Computed values

- barium strontium copper germanide (BaSrCuGe) (space group R3m): r²SCAN+rVV10 number of 4p electrons per germanium atom in filled states 4.1, occupied Ge 4p band centre relative to EF -1.95 eV
- C12H14Cl4CuF2N2 (space group P2_1/c): r²SCAN+rVV10 number of 2p electrons per nitrogen atom in filled states 3.9, centre of gravity of the occupied N 2p states with respect to the top of the valence band -8.49 eV, number of 1s electrons per hydrogen atom in filled states 0.6, centre of gravity of the occupied H 1s states with respect to the top of the valence band -7.09 eV, number of 3d electrons per copper atom in filled states 9.4, centre of gravity of the occupied Cu 3d states with respect to the top of the valence band -2.23 eV
- ZnP (space group P-1): DFT-r2SCAN number of 3d electrons per zinc atom in filled states 10, occupied Zn 3d band centre relative to EF -7.83 eV, number of 3p electrons per phosphorus atom in filled states 4.2, occupied P 3p band centre relative to EF -4.03 eV
- thallium lead chloride (Tl2PbCl8) (space group C2/m): r²SCAN+rVV10 number of 6s electrons per thallium atom in filled states 1.1, centre of gravity of the occupied Tl 6s states with respect to the top of the valence band -5.99 eV, number of 6p electrons per thallium atom in filled states 1.3, number of 6s electrons per lead atom in filled states 2.0, centre of gravity of the occupied Pb 6s states with respect to the top of the valence band -5.85 eV, number of 6p electrons per lead atom in filled states 1.2
- Rb3Y2HfS6 (space group C2/m): r²SCAN+rVV10 number of 4p electrons per rubidium atom in filled states 6.0, occupied Rb 4p band centre relative to EF -12.97 eV, number of 4d electrons per yttrium atom in filled states 1.9, number of 5d electrons per hafnium atom in filled states 2.6, number of 3p electrons per sulfur atom in filled states 4.9, occupied S 3p band centre relative to EF -4.42 eV
- YIn4 intermetallic (space group Imma): DFT-r2SCAN number of 4d electrons per yttrium atom in filled states 2.3, occupied Y 4d band centre relative to EF -2.25 eV, number of 5s electrons per indium atom in filled states 1.1, occupied In 5s band centre relative to EF -5.41 eV, number of 5p electrons per indium atom in filled states 1.9, occupied In 5p band centre relative to EF -3.35 eV
- hafnium titanium gold carbide (Hf2Ti4Au3C3) (space group C2/c): DFT-r2SCAN number of 5d electrons per hafnium atom in filled states 2.9, occupied Hf 5d band centre relative to EF -2.92 eV, number of 3d electrons per titanium atom in filled states 2.8, occupied Ti 3d band centre relative to EF -2.40 eV, number of 5d electrons per gold atom in filled states 9.6, occupied Au 5d band centre relative to EF -5.01 eV
- palladium copper telluride (Pd12Cu6Te) (space group R-3): DFT-r2SCAN number of 5p electrons per tellurium atom in filled states 3.8, occupied Te 5p band centre relative to EF -5.64 eV
- Au5Sb (space group P4/mmm): DFT-r2SCAN number of 5d electrons per gold atom in filled states 9.7, occupied Au 5d band centre relative to EF -4.41 eV, number of 5s electrons per antimony atom in filled states 1.9, occupied Sb 5s band centre relative to EF -9.32 eV, number of 5p electrons per antimony atom in filled states 3.3, occupied Sb 5p band centre relative to EF -4.44 eV
- Ni4S (space group P-421c): DFT-r2SCAN number of 3d electrons per nickel atom in filled states 8.9, occupied Ni 3d band centre relative to EF -1.92 eV, number of 3p electrons per sulfur atom in filled states 4.4, occupied S 3p band centre relative to EF -7.54 eV
- thallium yttrium protactinium sulfide (Tl2Y2PaS6) (space group C2/m): r²SCAN+rVV10 number of 6s electrons per thallium atom in filled states 1.9, centre of gravity of the occupied Tl 6s states with respect to the top of the valence band -5.54 eV, number of 6p electrons per thallium atom in filled states 0.8, number of 4d electrons per yttrium atom in filled states 1.7, number of 6d electrons per protactinium atom in filled states 2.4, number of 5f electrons per protactinium atom in filled states 1.8
- Sc6PTe5 (space group C2/m): DFT-r2SCAN number of 5p electrons per tellurium atom in filled states 4.7, occupied Te 5p band centre relative to EF -4.01 eV
- Hf4CuInN2 (space group P-6m2): DFT-r2SCAN number of 5p electrons per indium atom in filled states 2.2, occupied In 5p band centre relative to EF -3.02 eV, number of 2p electrons per nitrogen atom in filled states 4.0, occupied N 2p band centre relative to EF -5.67 eV
- Ta5MoMn4 (space group P4/mmm): DFT-r2SCAN number of 5d electrons per tantalum atom in filled states 4.0, occupied Ta 5d band centre relative to EF -2.62 eV, number of 4d electrons per molybdenum atom in filled states 5.4, occupied Mo 4d band centre relative to EF -2.23 eV, number of 3d electrons per manganese atom in filled states 6.0, occupied Mn 3d band centre relative to EF -1.78 eV
- Gd4PdCd (space group F-43m): DFT-r2SCAN number of 4d electrons per cadmium atom in filled states 9.9, occupied Cd 4d band centre relative to EF -8.85 eV
- ZrFe4Ga intermetallic (space group F-43m): DFT-r2SCAN number of 4d electrons per zirconium atom in filled states 3.3, occupied Zr 4d band centre relative to EF -2.37 eV, number of 3d electrons per iron atom in filled states 6.8, occupied Fe 3d band centre relative to EF -2.34 eV, number of 4s electrons per gallium atom in filled states 1.3, occupied Ga 4s band centre relative to EF -7.14 eV
- Bi2Hg3S2Cl8 (space group C2/m): r²SCAN+rVV10 number of 6s electrons per bismuth atom in filled states 2.0, centre of gravity of the occupied Bi 6s states with respect to the top of the valence band -8.90 eV, number of 6p electrons per bismuth atom in filled states 1.8, number of 5d electrons per mercury atom in filled states 9.9, centre of gravity of the occupied Hg 5d states with respect to the top of the valence band -5.48 eV, number of 3p electrons per sulfur atom in filled states 4.7
- Fe2CoAl intermetallic (space group F-43m): DFT-r2SCAN number of 3d electrons per iron atom in filled states 6.8, occupied Fe 3d band centre relative to EF -2.56 eV, number of 3d electrons per cobalt atom in filled states 7.9, occupied Co 3d band centre relative to EF -2.33 eV, number of 3p electrons per aluminum atom in filled states 2.7, occupied Al 3p band centre relative to EF -3.76 eV
- Pd2CuGa6 intermetallic (space group P-3m1): DFT-r2SCAN number of 4d electrons per palladium atom in filled states 9.2, occupied Pd 4d band centre relative to EF -3.96 eV, number of 3d electrons per copper atom in filled states 9.6, occupied Cu 3d band centre relative to EF -3.96 eV, number of 4s electrons per gallium atom in filled states 1.1, occupied Ga 4s band centre relative to EF -6.51 eV
- Ce2InS5 (space group Pbam): DFT-r2SCAN number of 5d electrons per cerium atom in filled states 1.9, number of 4f electrons per cerium atom in filled states 1.1, occupied Ce 4f band centre relative to EF -0.79 eV, number of 5s electrons per indium atom in filled states 0.9, occupied In 5s band centre relative to EF -6.30 eV, number of 5p electrons per indium atom in filled states 1.5
- SrNiIn4 intermetallic (space group Cmcm): DFT-r2SCAN number of 3d electrons per nickel atom in filled states 9.0, occupied Ni 3d band centre relative to EF -1.68 eV, number of 5s electrons per indium atom in filled states 1.2, occupied In 5s band centre relative to EF -5.39 eV, number of 5p electrons per indium atom in filled states 2.2, occupied In 5p band centre relative to EF -2.86 eV
- KScSiS4 (space group P21): DFT-r2SCAN number of 3p electrons per potassium atom in filled states 6.0, centre of gravity of the occupied K 3p states with respect to the top of the valence band -12.92 eV, number of 3d electrons per scandium atom in filled states 1.5, number of 3p electrons per silicon atom in filled states 2.2, number of 3p electrons per sulfur atom in filled states 4.8, centre of gravity of the occupied S 3p states with respect to the top of the valence band -1.98 eV
- Gd2YMg3RhIr2 (space group Amm2): DFT-r2SCAN number of 5d electrons per gadolinium atom in filled states 2.3, occupied Gd 5d band centre relative to EF -2.60 eV, number of 4f electrons per gadolinium atom in filled states 7.1, occupied Gd 4f band centre relative to EF -5.19 eV, number of 4d electrons per yttrium atom in filled states 2.1, occupied Y 4d band centre relative to EF -2.55 eV
- sodium manganese bromide (NaMnBr3) (space group R-3): r²SCAN+U+rVV10 number of 3d electrons per manganese atom in filled states 5.2, centre of gravity of the occupied Mn 3d states with respect to the top of the valence band -3.12 eV, number of 4p electrons per bromine atom in filled states 5.7, centre of gravity of the occupied Br 4p states with respect to the top of the valence band -1.85 eV
- barium ytterbium molybdenum oxide (BaYb2Mo4O16) (space group C2/c): DFT-r2SCAN number of 4d electrons per molybdenum atom in filled states 3.4, centre of gravity of the occupied Mo 4d states with respect to the top of the valence band -3.91 eV, number of 2p electrons per oxygen atom in filled states 4.8, centre of gravity of the occupied O 2p states with respect to the top of the valence band -2.22 eV
- hafnium tantalum nitride (Hf3Ta3N) (space group Fd-3m): DFT-r2SCAN number of 5d electrons per hafnium atom in filled states 2.8, occupied Hf 5d band centre relative to EF -1.92 eV, number of 5d electrons per tantalum atom in filled states 4.1, occupied Ta 5d band centre relative to EF -1.66 eV, number of 2p electrons per nitrogen atom in filled states 4.1, occupied N 2p band centre relative to EF -4.40 eV
- Pr6N3S4Cl (space group Pnma): DFT-r2SCAN number of 5d electrons per praseodymium atom in filled states 1.7, centre of gravity of the occupied Pr 5d states with respect to the top of the valence band -2.41 eV, number of 2p electrons per nitrogen atom in filled states 4.0, centre of gravity of the occupied N 2p states with respect to the top of the valence band -1.09 eV, number of 3p electrons per sulfur atom in filled states 4.7, centre of gravity of the occupied S 3p states with respect to the top of the valence band -2.03 eV
- sodium calcium plutonium bromide (NaCa2PuBr8) (space group P2/m): r²SCAN+U number of 6d electrons per plutonium atom in filled states 1.8, number of 5f electrons per plutonium atom in filled states 5.2, centre of gravity of the occupied Pu 5f states with respect to the top of the valence band -0.55 eV, number of 4p electrons per bromine atom in filled states 5.6, centre of gravity of the occupied Br 4p states with respect to the top of the valence band -1.77 eV
- C2H7N4O5PZn (space group P2_1/c): r²SCAN+rVV10 number of 3d electrons per zinc atom in filled states 9.9, centre of gravity of the occupied Zn 3d states with respect to the top of the valence band -4.03 eV, number of 2p electrons per carbon atom in filled states 1.8, centre of gravity of the occupied C 2p states with respect to the top of the valence band -6.34 eV, number of 3p electrons per phosphorus atom in filled states 1.1, centre of gravity of the occupied P 3p states with respect to the top of the valence band -4.86 eV
- La4Ni3Pd (space group Pmm2): DFT-r2SCAN number of 5d electrons per lanthanum atom in filled states 2.3, occupied La 5d band centre relative to EF -2.00 eV, number of 4f electrons per lanthanum atom in filled states 0.2, occupied La 4f band centre relative to EF -1.67 eV, number of 3d electrons per nickel atom in filled states 8.9, occupied Ni 3d band centre relative to EF -1.75 eV
- Y4SbAsS2 (space group P2/m): DFT-r2SCAN number of 4d electrons per yttrium atom in filled states 2.1, number of 5s electrons per antimony atom in filled states 1.5, occupied Sb 5s band centre relative to EF -9.92 eV, number of 5p electrons per antimony atom in filled states 3.9, occupied Sb 5p band centre relative to EF -2.89 eV, number of 4s electrons per arsenic atom in filled states 1.5
- radium strontium cobalt oxide (RaSrCo2O6) (space group Amm2): r²SCAN+U number of 3d electrons per cobalt atom in filled states 6.9, centre of gravity of the occupied Co 3d states with respect to the top of the valence band -3.79 eV, number of 2p electrons per oxygen atom in filled states 5.0, centre of gravity of the occupied O 2p states with respect to the top of the valence band -2.69 eV